Calculated properties

Measurements on HgTe (phase not stated) find a band gap of 0.0 eV (zero-gap material). cinnabar HgTe in P3121 (temperature: 300, carriers: electrons, doping: 19) was studied in r²SCAN's bands with HSE06's correction to the gap (with spin-orbit coupling), where its theoretical band gap in the presence of spin-orbit coupling equals 0.91 eV. Within derived from HSE06 and from r²SCAN's bands fitted to HSE06's (with spin-orbit coupling), Li4ZnN2 in R-3m is found to have a theoretical band gap in the presence of spin-orbit coupling of 2.06 eV. GaPN2 in Cc was studied in derived from HSE06 and from r²SCAN's bands fitted to HSE06's (with spin-orbit coupling), where its theoretical band gap in the presence of spin-orbit coupling equals 2.97 eV. Within derived from HSE06 and from r²SCAN's bands with HSE06's correction to the gap (with spin-orbit coupling), KHoS2 in R-3m (temperature: 300, carriers: holes, doping: 19) (remark: 4f levels left out) is found to have a theoretical band gap in the presence of spin-orbit coupling of 3.09 eV.